Computed values

Br1 Cl1 H1 Pa1 (R3m, No. 160) by r2SCAN+rVV10 → layer thickness between outermost nuclei 3.93 Å, layer strain when freed 0.0 %, layer spacing in the crystal 6.95 Å, shortest contact between layers 3.75 Å
molybdenum sulfoselenide (R3m, No. 160) by r2SCAN+rVV10 → exfoliation energy 23.8 meV/Å², exfoliation energy 72 meV/atom, exfoliation energy from a better stacking 24.1 meV/Å², layer step in vacuum level 0.74 eV
Ca1 In1 Rh1 (Pnma, No. 62), neutral Ca vacancy, in the calcium-rich limit by r2SCAN meta-GGA → formation energy 2.88 eV
Ag1 F6 Ga1 Mg1 (P-31c, No. 163), Si replacing Ga by DD-RSH-CAM (remark: further charges may be stable) → transition level above valence band (+1/-1) 7.74 eV, transition level below conduction band (+1/-1) 0.89 eV